DFT results

| Crystal | Space group | System | Theory | Remark | Result |
|---|---|---|---|---|---|
| MgSrO2 | Cmcm, No. 63 | - | HSE | - | theoretical band gap 5.2 eV |
| Ga7P2As3Sb2 | Cm | - | PET-MAD-S 1.6+D3(BJ) (machine-learned potential) | - | formation energy -0.4 eV per atom |
| Co2IrRu3W2 | Pmm2, No. 25 | - | SevenNet-0 (machine-learned potential) | - | bulk modulus 272 GPa |
| Co4Y2SiGe | Amm2, No. 38 | FM | GGA-PBEsol | - | lattice constant a 3.807 Å; lattice constant b 3.885 Å; lattice constant c 16.48 Å; density 7.008 g/cm³; mean distance to the nearest neighbour 2.412 Å |
| Cu2Mo2Nb3 | R3m, No. 160 | at p = 1.5 GPa | GGA-PBEsol | - | theoretical band gap 0.0 eV |
| Ca2CrVO6 | C2/m | on the lattice of Ca2CrTaO6 | GGA-PBEsol | - | largest spin moment on one atom 2.312 μB |
| Au2NiCo3Mn2N | Fmm2, No. 42 | -2.25% (001) biaxial strain | PBEsol+DMFT | - | theoretical band gap 0.0 eV |
| Pt3Pd2In | Fddd | -2% biaxial strain in the (001) plane | GGA-PBEsol | doubtful | energy relative to the unstrained cell 11.75 meV/atom |